Calculated properties

- the reaction Ru(EtCp)2* → Ru(cyclo[C(CHCH3)CHCHCHCH])(EtCp)* + H* on Ru(0001) precovered with 0.6 (EtCp) per nm², 1.59 nm² cell: rev-vdW-DF2 TS C···H distance (bond cleavage) 1.44 angstrom, magnitude of the imaginary frequency at the transition state in the rigid-slab approximation 833 1/cm, transition-state net Bader charge of the adsorbate -0.13 e, ZPE correction to the forward barrier -0.15 eV